Relaxed structures from a DFT study of the fcc Rh(111) / about 10 Å of melt-quenched Ta2N / fcc Rh(111) junction

They can include metastable forms and reference structures, such as a clean host or a free molecule. Learned potentials proposed many of the starting structures, and made any amorphous part.

The stack (N18Rh120Ta36), relaxed in r2SCAN under constraints:
174
Lattice="9.31 0 0 -4.655 8.0626 0 0 0 44" pbc="T T F"
Rh 3.103 0 6.5
Rh 7.758 0 6.5
Rh 0.776 1.344 6.5
Rh 5.431 1.344 6.5
Rh -1.552 2.688 6.5
Rh 3.103 2.688 6.5
Rh 0.776 4.031 6.5
Rh 5.431 4.031 6.5
Rh -1.552 5.375 6.5
Rh 3.103 5.375 6.5
Rh -3.879 6.719 6.5
Rh 0.776 6.719 6.5
Rh 1.552 0 8.694
Rh 6.207 0 8.694
Rh -0.776 1.344 8.694
Rh 3.879 1.344 8.694
Rh 1.552 2.688 8.694
Rh 6.207 2.688 8.694
Rh -0.776 4.031 8.694
Rh 3.879 4.031 8.694
Rh -3.103 5.375 8.694
Rh 1.552 5.375 8.694
Rh -0.776 6.719 8.694
Rh 3.879 6.719 8.694
Rh 2.34 6.725 10.85
Rh 0.001 8.059 10.85
Rh 0.004 0 10.865
Rh 2.331 1.346 10.856
Rh 6.983 1.348 10.864
Rh -0.004 2.676 10.859
Rh 4.653 2.691 10.854
Rh -2.322 4.03 10.866
Rh 2.324 4.036 10.852
Rh -0.003 5.371 10.851
Rh 4.666 5.371 10.859
Rh -2.337 6.719 10.862
Rh 5.408 1.333 13.033
Rh 3.096 2.739 13.034
Rh 0.725 3.997 13.022
Rh 3.129 5.391 13.035
Rh 0.804 6.708 13.012
Rh -1.556 8.057 13.048
Rh 7.774 0.019 13.066
Rh 0.798 1.317 13.067
Rh 7.758 2.686 13.109
Rh 5.467 4.012 13.059
Rh -1.558 5.391 13.067
Rh 5.411 6.698 13.094
Rh 1.588 5.234 15.125
Rh 3.79 1.394 15.197
Rh 6.23 0.045 15.284
Rh 3.96 4.09 15.284
Rh -0.71 6.773 15.278
Rh -3.091 7.997 15.317
Rh -0.711 1.387 15.374
Rh 6.208 2.624 15.365
Rh 1.52 2.687 15.425
Rh -0.818 4.057 15.372
Rh 6.189 5.38 15.456
Rh 3.814 6.743 15.522
Ta 1.483 6.348 17.19
Ta 4.656 0.858 17.398
Ta 7.644 0.796 17.547
Ta 1.531 0.96 17.539
Ta 3.109 3.473 17.482
Ta -1.572 6.099 17.471
Ta 6.166 3.628 17.609
Ta 0.082 3.582 17.674
Ta 4.511 6.175 17.855
N -1.553 7.955 18.485
N 4.554 2.566 18.635
N 7.628 2.63 18.616
N 0.105 5.321 18.738
N 4.648 8.047 18.782
N -3.051 5.452 18.882
Ta 2.26 5.169 19.503
Ta 0.207 7.23 19.547
Ta -0.31 1.839 19.949
Ta -2.902 7.445 20.005
Ta 5.899 1.872 20.114
Ta 3.03 2.609 20.312
Ta 3.232 7.558 20.463
Ta 6.525 4.626 20.769
N 4.781 3.579 21.009
N 5.955 0.013 21.143
Ta 0.194 4.223 21.068
N 2.278 4.403 21.434
Ta 3.961 0.24 21.898
N 8.399 0.932 21.888
Ta 4.15 5.308 22.137
Ta 1.171 1.109 22.235
N -1.495 4.642 22.301
Ta 1.462 6.338 22.317
N 3.006 1.896 22.612
Ta 4.888 2.649 22.856
Ta 7.762 2.603 22.853
Ta -2.59 6.404 23.012
N -0.434 6.798 23.132
Ta 2.142 3.603 23.424
Ta 3.785 7.746 23.565
Ta -0.24 4.845 23.952
N 1.193 0.223 24.103
N 4.654 5.89 24.223
N 1.821 7.602 24.179
N 6.179 3.179 24.338
N -1.8 5.87 24.941
Ta 2.891 1.395 25.064
Ta 0.076 1.807 25.216
Ta -0.13 7.263 25.227
Ta 6.538 1.274 25.258
Ta 4.434 3.971 25.312
Ta 2.444 5.871 25.256
Ta -3.418 6.939 25.679
Ta -1.994 3.994 25.809
Rh 1.193 3.807 26.238
Rh 3.54 7.569 27.139
Rh 1.147 0.952 27.443
Rh 3.457 2.216 27.377
Rh 5.73 0.757 27.535
Rh -1.224 2.124 27.529
Rh 1.148 6.225 27.515
Rh 3.417 4.879 27.596
Rh -1.244 7.567 27.576
Rh 5.733 3.42 27.689
Rh -0.932 4.811 27.843
Rh 5.8 6.022 27.82
Rh -0.421 0.79 29.749
Rh 1.89 2.163 29.75
Rh 1.901 7.517 29.742
Rh 4.183 0.829 29.797
Rh 6.521 2.111 29.846
Rh 1.856 4.808 29.791
Rh 4.173 6.192 29.82
Rh -0.428 3.423 29.874
Rh 4.181 3.501 29.862
Rh -2.719 4.769 29.924
Rh -0.454 6.254 29.887
Rh -2.794 7.513 29.851
Rh 2.647 0.809 32.015
Rh 7.315 0.781 32.003
Rh 0.335 2.127 32.013
Rh 4.972 2.134 32.02
Rh 2.647 3.492 32.025
Rh 0.33 4.828 32.028
Rh 4.973 4.835 32.034
Rh -2.002 6.173 32.044
Rh 2.646 6.17 32.005
Rh -4.335 7.521 32.021
Rh 0.34 7.523 32.019
Rh -1.986 3.461 32.054
Rh 1.108 0.796 34.188
Rh 5.763 0.796 34.188
Rh -1.22 2.139 34.188
Rh 3.435 2.139 34.188
Rh 1.108 3.483 34.188
Rh 5.763 3.483 34.188
Rh -1.22 4.827 34.188
Rh 3.435 4.827 34.188
Rh -3.547 6.171 34.188
Rh 1.108 6.171 34.188
Rh -1.22 7.514 34.188
Rh 3.435 7.514 34.188
Rh -0.444 0.796 36.382
Rh 4.211 0.796 36.382
Rh 1.884 2.139 36.382
Rh 6.539 2.139 36.382
Rh -0.444 3.483 36.382
Rh 4.211 3.483 36.382
Rh -2.771 4.827 36.382
Rh 1.884 4.827 36.382
Rh -0.444 6.171 36.382
Rh 4.211 6.171 36.382
Rh -2.771 7.514 36.382
Rh 1.884 7.514 36.382

The stack (N18Rh120Ta36), relaxed in r2SCAN under constraints:
174
Lattice="9.31 0 0 -4.655 8.0626 0 0 0 44" pbc="T T F"
Rh 3.103 0 6.5
Rh 7.758 0 6.5
Rh 0.776 1.344 6.5
Rh 5.431 1.344 6.5
Rh -1.552 2.688 6.5
Rh 3.103 2.688 6.5
Rh 0.776 4.031 6.5
Rh 5.431 4.031 6.5
Rh -1.552 5.375 6.5
Rh 3.103 5.375 6.5
Rh -3.879 6.719 6.5
Rh 0.776 6.719 6.5
Rh 1.552 0 8.694
Rh 6.207 0 8.694
Rh -0.776 1.344 8.694
Rh 3.879 1.344 8.694
Rh 1.552 2.688 8.694
Rh 6.207 2.688 8.694
Rh -0.776 4.031 8.694
Rh 3.879 4.031 8.694
Rh -3.103 5.375 8.694
Rh 1.552 5.375 8.694
Rh -0.776 6.719 8.694
Rh 3.879 6.719 8.694
Rh 0.013 0.003 10.845
Rh 2.333 6.718 10.837
Rh 4.64 0.014 10.858
Rh 2.328 1.343 10.877
Rh 6.982 1.357 10.852
Rh 0.011 2.681 10.878
Rh 4.645 2.69 10.866
Rh 2.327 4.019 10.859
Rh 6.979 4.032 10.859
Rh -0.001 5.372 10.854
Rh 4.66 5.371 10.857
Rh -2.328 6.718 10.865
Rh 7.788 0.024 12.977
Rh 3.101 5.367 13.014
Rh -3.863 6.725 13.046
Rh 0.757 6.745 12.982
Rh 0.783 1.33 13.119
Rh 5.418 1.367 13.058
Rh -1.535 2.697 13.063
Rh 3.085 2.664 13.1
Rh 0.761 4.013 13.064
Rh 5.433 4.01 13.071
Rh -1.532 5.364 13.052
Rh -1.576 8.058 13.108
Rh 6.266 0.002 15.121
Rh 1.529 5.4 15.122
Rh 6.183 5.372 15.242
Rh 3.905 6.744 15.151
Rh 6.246 2.704 15.325
Rh -0.782 6.746 15.282
Rh -0.75 1.396 15.393
Rh 1.577 2.663 15.428
Rh 3.859 3.987 15.372
Rh 3.819 1.294 15.527
Rh -0.748 4.029 15.537
Rh -3.141 7.96 15.858
Ta 4.562 5.43 17.314
Ta 0.828 7.449 17.325
Ta 1.599 4.461 17.43
Ta 8.332 0.074 17.523
Ta 4.821 2.497 17.491
Ta -1.764 5.597 17.486
Ta 1.958 1.413 17.796
Ta -1.375 2.761 17.823
N 2.589 6.32 17.799
N 6.46 1.129 18
N 0.154 5.779 18.237
N 0.697 3.002 18.843
N 3.795 1.273 19.041
Ta -3.501 7.204 19.288
N -1.912 5.956 19.607
Ta 2.864 3.215 19.709
Ta 5.71 4.362 19.743
Ta 3.18 6.11 19.7
Ta 5.797 1.425 19.888
Ta -0.17 4.678 19.883
N 3.821 7.947 19.998
Ta 0.186 1.621 20.483
N 3.918 4.501 20.854
Ta 3.18 0.819 21.04
N -3.2 7.822 21.303
N 1.958 2.496 21.535
N 5.142 0.291 21.559
Ta 7.297 3.085 21.605
Ta -1.976 6.034 21.678
Ta 2.506 7.94 21.787
N 0.074 5.384 21.855
Ta 2.064 4.752 22.03
N 3.513 6.278 22.632
Ta 4.991 4.715 22.708
Ta -4.205 7.557 23.044
Ta 5.147 1.819 23.059
N -2.27 4.535 23.165
Ta 0.119 7.114 23.25
N 3.724 3.376 23.5
Ta 2.029 2.261 23.705
Ta 8.018 1.614 23.752
Ta -0.185 4.284 23.767
N 1.786 0.166 24.443
Ta 2.464 6.175 24.486
Ta -2.442 6.064 24.624
N 6.268 2.345 24.833
N 0.322 2.575 24.997
Ta 4.442 3.24 25.568
Ta 6.032 0.466 25.744
Rh 4.559 5.862 25.702
Ta 3.237 0.535 25.814
Ta 0.203 0.558 25.867
Ta -0.017 5.951 26.002
Ta -1.563 3.213 26.061
Ta 1.554 3.332 26.697
Rh -2.534 6.066 27.272
Rh 1.894 6.02 27.706
Rh 4.215 1.99 27.871
Rh 4.018 4.56 27.853
Rh 4.198 7.307 27.947
Rh 1.868 0.741 27.967
Rh -0.426 7.474 28.031
Rh 6.603 0.725 28.069
Rh -0.393 2.015 28.074
Rh 6.429 3.464 28.078
Rh -0.421 4.625 28.11
Rh 2.613 4.691 30.121
Rh 0.31 0.628 30.234
Rh 4.994 0.678 30.215
Rh 2.639 2.028 30.165
Rh 0.359 3.344 30.246
Rh 4.909 3.372 30.23
Rh -2.025 4.718 30.229
Rh 0.328 6.047 30.228
Rh 4.994 6.03 30.155
Rh -2.015 7.375 30.16
Rh 2.647 7.361 30.171
Rh 7.298 2.059 30.251
Rh 3.415 0.67 32.385
Rh 8.072 0.664 32.403
Rh 1.1 2 32.408
Rh 5.74 2.018 32.412
Rh -1.23 3.364 32.418
Rh 3.405 3.361 32.398
Rh 1.093 4.702 32.407
Rh 5.732 4.701 32.404
Rh -1.232 6.046 32.397
Rh 3.421 6.034 32.38
Rh -3.559 7.376 32.395
Rh 1.097 7.388 32.405
Rh 1.868 0.668 34.565
Rh 6.523 0.668 34.565
Rh -0.459 2.012 34.565
Rh 4.196 2.012 34.565
Rh 1.868 3.355 34.565
Rh 6.523 3.355 34.565
Rh -0.459 4.699 34.565
Rh 4.196 4.699 34.565
Rh -2.787 6.043 34.565
Rh 1.868 6.043 34.565
Rh -0.459 7.387 34.565
Rh 4.196 7.387 34.565
Rh 0.317 0.668 36.76
Rh 4.972 0.668 36.76
Rh 2.644 2.012 36.76
Rh 7.299 2.012 36.76
Rh 0.317 3.355 36.76
Rh 4.972 3.355 36.76
Rh -2.011 4.699 36.76
Rh 2.644 4.699 36.76
Rh 0.317 6.043 36.76
Rh 4.972 6.043 36.76
Rh -2.011 7.387 36.76
Rh 2.644 7.387 36.76

The stack (N18Rh120Ta36), relaxed in r2SCAN under constraints:
174
Lattice="9.31 0 0 -4.655 8.0626 0 0 0 44" pbc="T T F"
Rh 3.103 0 6.5
Rh 7.758 0 6.5
Rh 0.776 1.344 6.5
Rh 5.431 1.344 6.5
Rh -1.552 2.688 6.5
Rh 3.103 2.688 6.5
Rh 0.776 4.031 6.5
Rh 5.431 4.031 6.5
Rh -1.552 5.375 6.5
Rh 3.103 5.375 6.5
Rh -3.879 6.719 6.5
Rh 0.776 6.719 6.5
Rh 1.552 0 8.694
Rh 6.207 0 8.694
Rh -0.776 1.344 8.694
Rh 3.879 1.344 8.694
Rh 1.552 2.688 8.694
Rh 6.207 2.688 8.694
Rh -0.776 4.031 8.694
Rh 3.879 4.031 8.694
Rh -3.103 5.375 8.694
Rh 1.552 5.375 8.694
Rh -0.776 6.719 8.694
Rh 3.879 6.719 8.694
Rh 0.025 0.013 10.828
Rh 6.978 1.356 10.826
Rh 4.649 2.699 10.82
Rh 2.334 1.329 10.875
Rh -0.006 2.68 10.872
Rh -2.32 4.029 10.881
Rh 2.322 4.024 10.857
Rh -0.007 5.376 10.877
Rh 4.664 5.38 10.853
Rh -2.315 6.72 10.887
Rh 2.321 6.711 10.851
Rh -0.006 8.048 10.871
Rh 5.34 1.382 12.93
Rh 3.144 8.039 12.909
Rh 3.085 2.674 13.031
Rh 0.74 4.031 13.045
Rh 5.443 3.995 13.042
Rh 3.134 5.369 13.043
Rh -3.863 6.764 13.046
Rh 0.774 1.326 13.089
Rh -1.557 5.373 13.125
Rh 0.778 6.762 13.149
Rh 7.747 2.672 13.152
Rh -1.54 8.05 13.257
Rh 6.488 0.594 14.927
Rh 1.617 2.655 15.187
Rh 3.962 3.822 15.245
Rh 1.638 5.26 15.186
Rh 6.004 5.38 15.167
Rh 3.896 6.974 15.266
Rh -0.715 4.023 15.48
Rh -0.847 6.631 15.563
Rh -0.583 1.434 15.749
Rh -2.998 8.044 15.801
Rh 4.046 1.249 15.973
Rh 6.29 2.859 15.995
Ta 1.339 7.181 16.666
Ta 3.605 5.482 17.236
Ta -2.479 5.148 17.448
Ta 1.829 2.073 17.662
Ta 0.713 4.696 17.714
Ta -1.218 2.607 17.931
Ta 4.577 3.167 17.914
Ta 4.654 8.008 17.874
N 2.578 3.885 18.089
Ta -1.375 7.69 18.075
Ta 5.8 0.989 18.483
N 1.695 0.704 19.224
N 7.982 0.828 19.246
N -2.291 6.194 19.269
Ta 2.567 6.859 19.505
N 0.882 5.521 19.683
Ta 5.092 5.542 19.816
Ta -1.021 4.661 20.092
Ta 2.55 4.052 20.16
Ta 3.549 1.392 20.322
Ta 0.408 2.121 20.338
Ta 5.681 3.206 20.602
Ta 0.213 7.147 20.905
Ta -2.987 7.629 20.942
Ta 6.975 1.066 21.077
N 3.512 5.8 21.19
N -1.49 3.052 21.372
N 3.905 2.988 21.679
N -1.04 5.765 21.872
N 0.381 0.742 22.075
Ta 2.444 6.842 22.628
Ta 2.128 2.355 22.671
Ta 4.93 1.49 23.031
Ta -2.217 4.439 22.979
Ta 4.368 4.618 23.028
N 6.986 0.808 23.122
Ta -0.636 2.211 23.219
Ta 0.551 5.042 23.219
Ta -1.45 7.4 23.162
N 2.41 4.443 23.499
N 3.882 6.603 24.142
Ta 0.659 0 24.182
N 1.022 2.153 24.535
N -1.066 5.537 24.466
N 7.426 2.902 24.695
N 5.043 1.23 25.071
N -2.105 7.821 25.152
Ta 7.166 0.706 25.274
Ta 2.722 5.424 25.429
Ta 2.86 1.699 25.465
Ta 5.536 3.21 25.495
Ta 0.032 7.202 25.486
Ta -0.19 3.836 25.636
Ta -2.716 5.912 25.688
Rh 8.757 0.289 27.23
Rh 1.776 7.023 27.437
Rh 1.745 4.259 27.539
Rh 4.047 2.932 27.619
Rh 4.13 5.643 27.581
Rh -0.621 5.681 27.603
Rh 6.432 1.629 27.706
Rh 6.396 4.269 27.692
Rh 4.061 0.284 27.798
Rh 1.729 1.595 27.759
Rh -0.588 2.892 27.821
Rh -2.97 7.064 27.852
Rh 2.511 5.661 29.847
Rh 7.187 0.265 29.875
Rh 4.852 1.638 29.913
Rh 2.5 2.983 29.918
Rh 0.2 4.318 29.916
Rh 4.836 4.322 29.901
Rh -2.132 5.671 29.942
Rh 0.21 6.985 29.897
Rh 4.808 6.996 29.926
Rh 2.531 0.298 29.997
Rh 0.178 1.601 29.965
Rh 7.169 2.971 29.96
Rh 0.961 0.277 32.139
Rh 5.625 0.286 32.109
Rh 3.295 1.638 32.133
Rh 7.942 1.619 32.136
Rh 0.961 2.971 32.131
Rh 5.613 2.972 32.119
Rh -1.364 4.317 32.118
Rh 3.288 4.316 32.102
Rh 0.97 5.663 32.096
Rh 5.612 5.657 32.125
Rh -1.358 7.005 32.128
Rh 3.283 6.999 32.099
Rh 4.068 0.281 34.284
Rh 8.723 0.281 34.284
Rh 1.741 1.625 34.284
Rh 6.396 1.625 34.284
Rh -0.587 2.968 34.284
Rh 4.068 2.968 34.284
Rh 1.741 4.312 34.284
Rh 6.396 4.312 34.284
Rh -0.587 5.656 34.284
Rh 4.068 5.656 34.284
Rh -2.914 7 34.284
Rh 1.741 7 34.284
Rh 2.517 0.281 36.479
Rh 7.172 0.281 36.479
Rh 0.189 1.625 36.479
Rh 4.844 1.625 36.479
Rh 2.517 2.968 36.479
Rh 7.172 2.968 36.479
Rh 0.189 4.312 36.479
Rh 4.844 4.312 36.479
Rh -2.138 5.656 36.479
Rh 2.517 5.656 36.479
Rh 0.189 7 36.479
Rh 4.844 7 36.479

One of the parted halves (N18Rh72Ta36), relaxed in r2SCAN with the first 24 atoms held:
126
Lattice="9.31 0 0 -4.655 8.0626 0 0 0 44" pbc="T T F"
Rh 3.103 0 6.5
Rh 7.758 0 6.5
Rh 0.776 1.344 6.5
Rh 5.431 1.344 6.5
Rh -1.552 2.688 6.5
Rh 3.103 2.688 6.5
Rh 0.776 4.031 6.5
Rh 5.431 4.031 6.5
Rh -1.552 5.375 6.5
Rh 3.103 5.375 6.5
Rh -3.879 6.719 6.5
Rh 0.776 6.719 6.5
Rh 1.552 0 8.694
Rh 6.207 0 8.694
Rh -0.776 1.344 8.694
Rh 3.879 1.344 8.694
Rh 1.552 2.688 8.694
Rh 6.207 2.688 8.694
Rh -0.776 4.031 8.694
Rh 3.879 4.031 8.694
Rh -3.103 5.375 8.694
Rh 1.552 5.375 8.694
Rh -0.776 6.719 8.694
Rh 3.879 6.719 8.694
Rh 0.004 0 10.865
Rh 2.331 1.346 10.856
Rh 6.983 1.348 10.864
Rh -0.004 2.676 10.859
Rh 4.653 2.69 10.855
Rh -2.322 4.03 10.867
Rh 2.324 4.035 10.853
Rh -0.003 5.37 10.852
Rh 4.667 5.37 10.859
Rh -2.337 6.719 10.862
Rh 2.34 6.725 10.85
Rh 0.001 8.058 10.851
Rh 5.408 1.333 13.034
Rh 3.096 2.738 13.035
Rh 0.724 3.996 13.023
Rh 3.13 5.39 13.036
Rh 0.804 6.708 13.013
Rh -1.555 8.056 13.048
Rh 7.775 0.018 13.067
Rh 0.798 1.316 13.068
Rh 7.758 2.685 13.111
Rh 5.467 4.011 13.06
Rh -1.558 5.391 13.067
Rh 5.411 6.697 13.095
Rh 1.59 5.233 15.125
Rh 3.793 1.393 15.198
Rh 6.231 0.044 15.286
Rh 3.962 4.091 15.287
Rh -0.709 6.772 15.279
Rh -3.089 7.996 15.315
Rh -0.71 1.386 15.377
Rh 6.209 2.622 15.368
Rh 1.522 2.685 15.425
Rh -0.816 4.056 15.373
Rh 6.19 5.377 15.457
Rh 3.815 6.742 15.526
Ta 1.487 6.346 17.189
Ta 4.659 0.854 17.399
Ta 1.532 0.954 17.539
Ta 3.112 3.465 17.483
Ta -1.569 6.094 17.471
Ta 7.647 0.792 17.552
Ta 6.169 3.622 17.613
Ta 0.083 3.575 17.672
Ta 4.511 6.168 17.858
N -1.553 7.95 18.484
N 4.556 2.56 18.64
N 7.634 2.628 18.622
N 0.107 5.315 18.737
N 4.654 8.039 18.789
N -3.047 5.448 18.88
Ta 2.255 5.156 19.497
Ta 0.206 7.225 19.546
Ta -0.301 1.83 19.951
Ta -2.896 7.439 20.004
Ta 5.905 1.869 20.117
Ta 3.033 2.602 20.324
Ta 3.228 7.547 20.456
Ta 6.519 4.636 20.774
N 4.785 3.57 21.017
N 5.956 0.011 21.138
Ta 0.173 4.228 21.061
N 2.263 4.39 21.426
Ta 3.958 0.223 21.902
N 8.415 0.921 21.874
Ta 4.145 5.297 22.132
Ta 1.185 1.097 22.252
N -1.52 4.634 22.314
Ta 1.452 6.327 22.299
N 3.028 1.897 22.609
Ta 4.914 2.635 22.861
Ta 7.777 2.591 22.855
Ta -2.599 6.414 23.06
N -0.438 6.762 23.114
Ta 2.115 3.593 23.407
Ta 3.805 7.741 23.554
Ta -0.275 4.832 23.961
N 1.821 7.605 24.135
N 1.196 0.184 24.153
N 4.651 5.87 24.2
N 6.226 3.192 24.4
Ta 2.902 1.378 24.95
N -1.838 5.886 24.971
Ta 6.547 1.288 25.208
Ta 0.094 1.834 25.167
Ta 2.444 5.84 25.155
Ta -0.112 7.268 25.185
Ta 4.492 3.966 25.269
Ta -3.523 6.867 25.798
Ta -1.906 4.099 26.045
Rh 1.111 3.862 26.257
Rh 3.489 7.741 26.865
Rh 3.481 2.339 27.173
Rh 1.195 1.037 27.272
Rh 3.556 5.128 27.348
Rh 1.144 6.367 27.317
Rh 5.692 0.923 27.412
Rh -1.26 7.729 27.419
Rh -1.191 2.191 27.475
Rh 5.681 3.576 27.717
Rh -0.991 5.075 28.037
Rh -3.348 6.179 28.044

One of the parted halves (Rh48), relaxed in r2SCAN with the first 24 atoms held:
48
Lattice="9.31 0 0 -4.655 8.0626 0 0 0 44" pbc="T T F"
Rh 1.108 0.796 34.188
Rh 5.763 0.796 34.188
Rh -1.22 2.139 34.188
Rh 3.435 2.139 34.188
Rh 1.108 3.483 34.188
Rh 5.763 3.483 34.188
Rh -1.22 4.827 34.188
Rh 3.435 4.827 34.188
Rh -3.547 6.171 34.188
Rh 1.108 6.171 34.188
Rh -1.22 7.514 34.188
Rh 3.435 7.514 34.188
Rh -0.444 0.796 36.382
Rh 4.211 0.796 36.382
Rh 1.884 2.139 36.382
Rh 6.539 2.139 36.382
Rh -0.444 3.483 36.382
Rh 4.211 3.483 36.382
Rh -2.771 4.827 36.382
Rh 1.884 4.827 36.382
Rh -0.444 6.171 36.382
Rh 4.211 6.171 36.382
Rh -2.771 7.514 36.382
Rh 1.884 7.514 36.382
Rh -0.443 0.795 29.876
Rh 4.212 0.796 29.877
Rh 1.885 2.14 29.876
Rh 6.539 2.139 29.877
Rh -0.443 3.483 29.877
Rh 4.212 3.483 29.877
Rh -2.77 4.827 29.877
Rh 1.885 4.827 29.877
Rh -0.443 6.17 29.877
Rh 4.212 6.171 29.877
Rh -2.77 7.514 29.877
Rh 1.885 7.514 29.876
Rh 2.659 0.796 32.039
Rh 7.314 0.795 32.039
Rh 0.332 2.139 32.039
Rh 4.987 2.139 32.039
Rh -1.996 3.483 32.039
Rh 2.659 3.483 32.038
Rh 0.332 4.827 32.039
Rh 4.987 4.827 32.039
Rh -1.996 6.171 32.039
Rh 2.659 6.171 32.039
Rh -4.323 7.515 32.038
Rh 0.332 7.515 32.039

One of the parted halves (Rh48, net moment 0.6 μB), relaxed in r2SCAN with the first 24 atoms held:
48
Lattice="9.31 0 0 -4.655 8.0626 0 0 0 44" pbc="T T F"
Rh 1.108 0.796 34.188
Rh 5.763 0.796 34.188
Rh -1.22 2.139 34.188
Rh 3.435 2.139 34.188
Rh 1.108 3.483 34.188
Rh 5.763 3.483 34.188
Rh -1.22 4.827 34.188
Rh 3.435 4.827 34.188
Rh -3.547 6.171 34.188
Rh 1.108 6.171 34.188
Rh -1.22 7.514 34.188
Rh 3.435 7.514 34.188
Rh -0.444 0.796 36.382
Rh 4.211 0.796 36.382
Rh 1.884 2.139 36.382
Rh 6.539 2.139 36.382
Rh -0.444 3.483 36.382
Rh 4.211 3.483 36.382
Rh -2.771 4.827 36.382
Rh 1.884 4.827 36.382
Rh -0.444 6.171 36.382
Rh 4.211 6.171 36.382
Rh -2.771 7.514 36.382
Rh 1.884 7.514 36.382
Rh -0.444 0.796 29.862
Rh 4.211 0.796 29.862
Rh 1.883 2.139 29.862
Rh 6.539 2.139 29.862
Rh -0.445 3.483 29.862
Rh 4.211 3.483 29.862
Rh -2.772 4.827 29.862
Rh 1.883 4.827 29.862
Rh -0.444 6.171 29.862
Rh 4.211 6.17 29.862
Rh -2.773 7.515 29.862
Rh 1.883 7.515 29.862
Rh 2.66 0.795 32.027
Rh 7.315 0.796 32.027
Rh 0.332 2.139 32.027
Rh 4.988 2.139 32.027
Rh -1.995 3.483 32.027
Rh 2.66 3.483 32.027
Rh 0.333 4.827 32.027
Rh 4.988 4.827 32.026
Rh -1.995 6.171 32.027
Rh 2.66 6.17 32.027
Rh -4.323 7.514 32.027
Rh 0.332 7.514 32.027

One of the parted halves (N18Rh72Ta36), relaxed in r2SCAN with the first 24 atoms held:
126
Lattice="9.31 0 0 -4.655 8.0626 0 0 0 44" pbc="T T F"
Rh 1.868 0.668 34.565
Rh 6.523 0.668 34.565
Rh -0.459 2.012 34.565
Rh 4.196 2.012 34.565
Rh 1.868 3.355 34.565
Rh 6.523 3.355 34.565
Rh -0.459 4.699 34.565
Rh 4.196 4.699 34.565
Rh -2.787 6.043 34.565
Rh 1.868 6.043 34.565
Rh -0.459 7.387 34.565
Rh 4.196 7.387 34.565
Rh 0.317 0.668 36.76
Rh 4.972 0.668 36.76
Rh 2.644 2.012 36.76
Rh 7.299 2.012 36.76
Rh 0.317 3.355 36.76
Rh 4.972 3.355 36.76
Rh -2.011 4.699 36.76
Rh 2.644 4.699 36.76
Rh 0.317 6.043 36.76
Rh 4.972 6.043 36.76
Rh -2.011 7.387 36.76
Rh 2.644 7.387 36.76
Rh 1.69 8.049 14.961
Rh 1.525 5.376 15.102
Rh 3.956 6.747 15.147
Rh 6.22 5.234 15.189
Rh -0.793 6.668 15.219
Rh 3.856 3.849 15.395
Rh 6.305 2.679 15.51
Rh -0.734 1.365 15.554
Rh 1.553 2.64 15.6
Rh 3.703 1.158 15.676
Rh -0.72 3.993 15.651
Rh -3.134 7.632 16.407
Ta 0.851 7.388 17.059
Ta 4.554 5.387 17.187
Ta 1.577 4.492 17.405
Ta -1.769 5.574 17.447
Ta 4.794 2.421 17.493
Ta 8.301 0.04 17.56
N 2.608 6.285 17.763
Ta 1.924 1.484 17.872
Ta -1.457 2.719 17.872
N 6.384 1.013 18.016
N 0.137 5.82 18.184
N 0.68 3.036 18.865
N 3.736 1.31 19.108
Ta -3.521 7.184 19.281
N -1.933 5.953 19.582
Ta 2.831 3.239 19.737
Ta 5.696 4.362 19.709
Ta 3.19 6.088 19.674
Ta 5.758 1.406 19.894
Ta -0.194 4.697 19.854
N 3.807 7.915 20.021
Ta 0.156 1.614 20.474
N 3.915 4.508 20.86
Ta 3.15 0.833 21.081
N -3.212 7.822 21.291
N 5.123 0.294 21.572
N 1.931 2.523 21.553
Ta 7.277 3.078 21.582
Ta -1.975 6.025 21.667
N 0.063 5.396 21.832
Ta 2.492 7.924 21.791
Ta 2.046 4.787 22.023
Ta 4.982 4.707 22.7
N 3.508 6.279 22.655
Ta -4.209 7.56 23.038
Ta 5.144 1.812 23.081
N -2.281 4.53 23.152
Ta 0.112 7.109 23.258
N 3.73 3.382 23.518
Ta 8.011 1.614 23.744
Ta 2.03 2.276 23.72
Ta -0.205 4.286 23.752
N 1.782 0.17 24.442
Ta 2.452 6.146 24.496
Ta -2.451 6.063 24.617
N 6.27 2.342 24.84
N 0.307 2.578 24.992
Ta 4.446 3.242 25.58
Ta 6.037 0.455 25.745
Rh 4.558 5.867 25.708
Ta 3.237 0.535 25.811
Ta 0.202 0.56 25.864
Ta -0.029 5.945 26
Ta -1.563 3.208 26.061
Ta 1.552 3.336 26.695
Rh -2.533 6.064 27.27
Rh 1.893 6.02 27.693
Rh 4.217 1.988 27.874
Rh 4.019 4.561 27.859
Rh 4.198 7.31 27.947
Rh 1.869 0.741 27.965
Rh -0.424 7.473 28.028
Rh 6.604 0.727 28.07
Rh -0.392 2.015 28.074
Rh 6.431 3.464 28.08
Rh -0.42 4.625 28.111
Rh 2.613 4.693 30.121
Rh 0.31 0.629 30.234
Rh 4.994 0.678 30.216
Rh 2.639 2.029 30.164
Rh 0.359 3.345 30.247
Rh 4.909 3.373 30.231
Rh -2.025 4.719 30.229
Rh 0.328 6.048 30.228
Rh 4.994 6.031 30.156
Rh -2.015 7.376 30.158
Rh 2.646 7.362 30.17
Rh 7.298 2.06 30.252
Rh 3.415 0.67 32.385
Rh 8.072 0.664 32.403
Rh 1.1 2 32.408
Rh 5.74 2.018 32.412
Rh -1.23 3.364 32.418
Rh 3.404 3.361 32.398
Rh 1.093 4.703 32.408
Rh 5.732 4.701 32.404
Rh -1.232 6.046 32.397
Rh 3.421 6.035 32.38
Rh -3.559 7.377 32.395
Rh 1.097 7.388 32.406
